crystal, space group, case, theory, remark, result
rhombohedral (R3m) InGaZnO4 in which 6.25% of the Zn is replaced by Ti ([Ti] = 7.7×10²⁰ cm⁻³), -, "crystal with Ga and Zn in separate layers, periodic array of neutral dopants, at the undoped r2SCAN lattice, no spin-orbit coupling", TASK on r2SCAN geometries, the same calculation in HSE06 missed its lab check, calculated doping-induced change in the separation of the host-like conduction and valence band edges 0.010 eV
bcc W(110) / 1 atomic plane of bcc Ta(110) / bcc W(110) junction, -, "listed from the bottom up, strained by up to 2.7%, close-packed rows parallel", LAK + Landauer transport, the same calculation in r2SCAN missed its lab check on sharp joins of pure metals; an idealized interface, RA product 1.07 fΩ m²; average reflection probability R 43.2 %; Landauer conductance divided by cross-sectional area 0.4033 ×10¹⁵ S/m²
the reaction SiF2* → SiF* + F* on Ru(0001), -, -, RPBE//rev-vdW-DF2, not checked against measurements, "energy change of the surface reaction, each species adsorbed on its own 0.71 eV"
tungsten(II) chloride, "Cmce, orthorhombic", -, rev-vdW-DF2, -, average volume per atom 25.2 Å³/atom
wurtzite AlN, P63mc, "V migration by the interstitial mechanism, path: the lowest for long-range travel within one plane, charge +2", DFT (r2SCAN), depends on the cell's size; a rival form or path lies close; the supercell may bias an open shell's anisotropy; not checked against measurements, "biaxial strain sensitivity of the activation energy for migration, (001) plane, tension positive 98 meV/%; minimum strain derivative of the migration barrier over orientations, uniaxial stress along [100] (tensile strain positive) 25 meV/%; maximum strain derivative of the migration barrier over orientations, uniaxial stress along [100] (tensile strain positive) 40 meV/%"
amorphous gallium-zinc oxide (2:1 Ga:Zn), -, "O vacancy (charge +1; the missing O was bonded to 2 Ga and 1 Zn; nearest metals Zn at 1.9 Å, Ga at 1.9 Å, Ga at 2.5 Å, Ga at 3.1 Å and Ga at 3.2 Å)", LAK on r2SCAN geometries, not checked against measurements; a learned potential made the glass; this form is never the stable one in HSE06, "In, Ga and H hyperfine-induced ESR width (SD of the full spectrum about its centre) 72.3 mT; standard deviation of the complete electron paramagnetic resonance line shape from hyperfine coupling to all indium, gallium and hydrogen nuclei but the single largest contributor 3.2 mT; participation ratio P of the spin distribution (~170-atom cell, whole cell = 1) 0.041"
monoclinic (P21/c) Hf0.5Zr0.5O2 with Nb on 6.25% of cation sites and N on 3.12% of anion sites, -, "stress-free, one quasi-random Hf15Zr15Nb2O62N2 cell", DFT (r2SCAN), -, "average clamped static dielectric constant 19.6; smallest eigenvalue of the static ε_r tensor at zero strain change 16.1; intermediate principal value of the clamped static dielectric tensor 20.6; ε_max^S (static, largest principal value) 22.1"
bare tungsten(110), -, "HfCl4 adsorbed on a full inhibitor layer of butanethiol (bound by BuSH → C4H9* + S* + ½ H2; 2.7 per nm²), less one molecule per cell,, 1.48 nm² cell, gas at 10 Pa", transition-state theory on optB88-vdW//r2SCAN+rVV10, not checked against measurements; with estimated vibrations, "log10 θ_eq of the intact molecule at 250 °C, neglecting reactions 0.0"
reactant complex of the gas-phase reaction MoO2Br2 + Si(OH)(CH3)(OSiH3)2 → MoO2(OSi(CH3)(OSiH3)2)Br + HBr, -, singlet; second reactant: a molecular model of a silanol beside a methyl; surface modeled: a low-k organosilicate, ωB97X-D3(BJ), -, entropy relative to the separated reactants at 298 K and 1 bar -207.1 J/(mol K); q_Hirshfeld (first reactant fragment) -0.04 e
NH3 adsorbed on the bare (0001) facet of Ti, -, "coverage 0.84 per nm², intact", r2SCAN+rVV10, this method missed its lab check; the slab's magnetism is unchecked; the slab's magnetism is probably much exaggerated, "E_slab+ads − E_slab − E_ads,free -1.00 eV"
gaseous PtO3, -, name: platinum trioxide, ωB97M-V//ωB97X-D3(BJ), "the singlet is spin-contaminated, so the true gap is probably about twice this", ΔE_elec(singlet − triplet) 0.36 eV
tetragonal (P42/nmc) ZrO2 with Gd on 12.5% of the cation sites and compensating vacancies on 3.12% of the O sites, -, "clamped to the polar phase's (001) plane at -2% biaxial strain, in its own lowest orientation, one quasi-random Zr28Gd4O62 cell", DFT (r2SCAN), "the same calculation in r2SCAN+rVV10 missed its lab check; the tetragonal cell is distorted, and is tetragonal only on average", "average clamped static dielectric constant 32.1; mechanically clamped static dielectric constant in the film's thickness direction, with the fourfold axis in that direction 27.4; smallest eigenvalue of the static ε_r tensor at zero strain change 26.4; intermediate principal value of the clamped static dielectric tensor 33.9; ε_max^S (static, largest principal value) 35.9"
aqueous cleavage of the Si-Si bond of SiH3-SiH3 (a cluster model of silicon) by F⁻ with NH4⁺, -, "3 further explicit waters, etchant at 1 mol/L, its parts already together, associative path", ωB97M-V/SMD//B3LYP-D4, this method missed its lab check, ΔE_elec of the product complex vs. separated reactants -93.3 kJ mol⁻¹
monoclinic hafnium oxide, -, "Mn_Hf, in its lowest form at each charge", DFT (r2SCAN), the supercell may bias an open shell's anisotropy; not checked against measurements, "slope of defect formation energy vs. (001) biaxial tensile strain, charge state -2, Fermi level at VBM -104 meV/%; rate of change of formation energy with axial tensile strain, stress applied along [100] only, charge -2, electron chemical potential at the valence band maximum -100 meV/%"
[In(NH3)4(H2O)2]³⁺ + NH3 ⇌ [In(NH3)5(H2O)]³⁺ + H2O in water, -, -, ωB97M-V/SMD//B3LYP-D4 with no outer waters, this method missed its lab check; the method's mean absolute error on like measurements is 8.1 log units, log10 of the association constant at 25 °C 3.9; standard Gibbs free energy change for the reaction at 25 °C -22.5 kJ mol⁻¹
"amorphous SiO2 after drying, with exposed, strained Si and a free OH coverage of 1.4 per nm²", -, "reaction [C4H9S]* + MoCl5 → Cl* + [C4H9S]MoCl4 at a full inhibitor layer of butanethiol (bound by BuSH → C4H9S* + H*; 0.7 per nm²), 1.45 nm² cell", HSE06-D3(BJ)//r2SCAN+rVV10, not checked against measurements; an unconfirmed saddle; one patch of a glass that a learned potential made; the slab has a lower form, TS energy relative to separated reactants -0.10 eV; energy barrier with respect to the adsorbed state 0.94 eV
"Si0.5Ge0.5(100), with OH on each dimer's Si and H on its Ge, on alternate sides of the row", -, "reaction O-H* + SiMe3(NMe2) → O-SiMe3* + HNMe2 (first ligand exchange), 1.22 nm² cell", ωB97M-V//r2SCAN+rVV10, r2SCAN+rVV10 missed its lab check on barriers; one random arrangement of the alloy, activation energy with respect to the adsorbed reactant 0.42 eV; transition state energy with respect to the isolated reactants -0.37 eV; activation energy of the reverse reaction starting from the adsorbed products 1.01 eV
amorphous Si3N4 with surface densities of 4.3 NH2 and 4.3 NH per nm², -, "reaction N-H* + Mo(C6H6)2 → N-Mo(C6H6)(C6H6·H)*, 1.16 nm² cell", rev-vdW-DF2//r2SCAN+rVV10, "r2SCAN+rVV10 missed its lab check on barriers; a lower path may exist; a structure isn't fully relaxed; an approximate top, which may be no true saddle; its edge-sharing tetrahedra may be unusually reactive; one patch of a glass that a learned potential made; the slab has a lower form", TS energy relative to separated reactants 1.10 eV
loss of neutral NH2 from Ni(NH2)2⁻ to form Ni(NH2)⁻ in the gas phase, -, -, ωB97M-V//ωB97X-D3(BJ), not checked against measurements; a structure keeps a stray imaginary mode; a ground state's spin is unsure, E_diss at 0 K 3.83 eV
a 5-layer stack of BN in Ab Bc Ca Ac Cb stacking, -, "sites lettered from the bottom, anions in capitals", rev-vdW-DF2, not checked against measurements, "ΔV (electrostatic potential averaged over atomic sites, layer 2 − layer 1, counted from the bottom) 162.9 mV; ΔV (electrostatic potential averaged over atomic sites, layer 3 − layer 2, counted from the bottom) 141.0 mV; ΔV (electrostatic potential averaged over atomic sites, layer 4 − layer 3, counted from the bottom) 5.1 mV; ΔV (electrostatic potential averaged over atomic sites, layer 5 − layer 4, counted from the bottom) 105.0 mV"
the gas-phase ion-pair formation e⁻ + MoO2MeCl → Mo(O)MeCl⁺ + O⁻ + e⁻, -, -, PBE0-D3(BJ)//ωB97X-D3(BJ), not checked against measurements, thermodynamic threshold energy at 0 K 13.22 eV
gas-phase reaction NbF4Cl → NbF4 + Cl, -, -, CCSD(T)//PBE0-D3(BJ), not checked against measurements, bond strength as the dissociation enthalpy at T = 298 K 346.3 kJ mol⁻¹
a-InGaZnO (In:Ga:Zn = 3:1:2), -, "Zn atom (bonded to 4 O; 3.87 Å from the defect) at an O vacancy holding two H (charge +2; as one H on metal and a hydroxyl; the missing O was bonded to 2 In, 1 Ga and 1 Zn; nearest metals In at 2.0 Å, In at 2.2 Å, Ga at 2.2 Å, Zn at 2.9 Å and Ga at 3.4 Å)", DFT (r2SCAN), "not checked against measurements; a learned potential made the glass; without the cell's charged background, about 0.2 eV higher per unit of positive charge; with the core hole its sign may differ", "ΔE_B(Zn 1s, initial state) with respect to the pristine-film Zn average -0.21 eV; initial-state Zn 1s core-level binding energy shift relative to the same atom in the defect-free structure 0.28 eV"
pristine α-Al2O3(0001), -, "O atom (in C2H7OSi; bonded to H and Si, and to Al of the surface) of reacted SiMe3(OH) (split into C2H7OSi (on Al and O) and CH3 (on Al)), coverage 0.73 per nm²", PBEsol ΔSCF on r2SCAN+rVV10 geometries, not checked against measurements; other products may be lower, core-level O 1s binding-energy shift (relative to O bonded to H and Si in gaseous SiMe3(OH)) 1.02 eV
Mg + Ir system (two neutral atoms in free space), -, "lowest electronic state found, spin-unrestricted", scalar-relativistic r2SCAN, -, spin-squared expectation value ⟨S²⟩ at 2 Å 1.04; spin-squared expectation value ⟨S²⟩ at 2.2 Å 3.78
Sr-site-substituted SrTiO3 in the perovskite structure (1 Cd per 8 f.u.), -, "stress-free, space group C2", DD-PBE0 on r2SCAN+rVV10 geometries, not checked against measurements, calculated bandgap energy 3.54 eV
Cr23C6-type Co23B6, -, -, rev-vdW-DF2, a lower electronic state may exist, nearest-neighbor B-B distance 3.271 Å; minimum B-Co distance 2.058 Å; nearest-neighbor Co-Co distance 2.333 Å
gaseous ethoxytrimethylsilane (SiMe3(OEt)), -, "C atom (bonded to 3 H and C), isolated molecule", r2SCAN on r2SCAN+rVV10 geometries, -, "ground-state QTAIM charge of C 0.10 e; Bader atomic charge q(C) in the core-hole final state, hole charge counted -1.08 e"
"p(2×2)-reconstructed Si(100) slab (initially adsorbate-free, tilted dimers) with Cl added at a surface density of 10.2 nm⁻²", -, "recoil ejection of SiCl3 from the surface, kick along the outward normal to the group SiCl3 as a whole, which has 1 Si-Si bond to the surface and whose Si lies 1.03 Å below the highest atom, 1.18 nm² cell at 0 K", r2SCAN+rVV10 on r2SCAN geometries, the same calculation in r2SCAN missed its lab check on differences between elements' cohesive energies, frozen-fragment dissociation energy for loss of neutral SiCl3 2.94 eV
wurtzite AlN co-doped with Mg (12.5% of cation sites) and Ti (12.5% of cation sites), -, "stress-free, one quasi-random Al36Mg6Ti6N48 cell, uniform polarization reversal through the layered hexagonal structure", HSE06 on r2SCAN+rVV10 geometries, not checked against measurements, "energy barrier to polarisation reversal, ΔE_b 110.8 meV per formula unit"
anatase TiO2 with 1 N for O and 1 F for O in 16 formula units, -, "lowest arrangement found, stress-free, space group Pmm2, the ideal anatase cell's axes a ≤ b, single domain at 0 K and fixed strain", DFT-LDA, the same calculation in r2SCAN+rVV10 missed its lab check, average total (electronic + ionic) dielectric constant 43.0; static dielectric constant along a 49.9; static dielectric constant along b 52.4; zero-frequency relative permittivity for E ∥ c 26.7
the gas-phase reaction ZnMe(NC4H8) → ZnMe + NC4H8, -, NC4H8: pyrrolidino, PBE0-D3(BJ), -, "r(Zn-N), leaving ligand, reactant geometry 1.803 Å; total Mayer-Wiberg bond order to the leaving ligand 0.47; reciprocal of the compliance constant of the bond that breaks 334 N/m; net charge on the dissociating ligand in the undissociated reactant from Bader analysis -0.56 e; bond snapping energy (electronic, unrelaxed fragments) 299 kJ mol⁻¹"